First-principles data

- rhombohedral Sc2Se3 (space group R-3m, #166): MACE-MPA-0+D3(BJ) (machine-learned potential) minimum optical phonon frequency ω_min at the Γ point (imaginary modes negative) 66.06 1/cm
- orthorhombic ScHf2Nb (space group Pmm2, #25): PBE minimum optical phonon frequency ω_min at the Γ point (imaginary modes negative) 60.38 1/cm
- tetragonal Tl2PbSnI6 (space group P4/mmm, #123): PET-MAD-S 1.6 (machine-learned potential) minimum optical phonon frequency ω_min at the Γ point (imaginary modes negative) -38.62 1/cm
- tetragonal Fe2CoPd (space group P4/mmm, #123), -4.5% biaxial strain in the (001) plane: PET-OMat-S (machine-learned potential) minimum optical phonon frequency ω_min at the Γ point (imaginary modes negative) 108.5 1/cm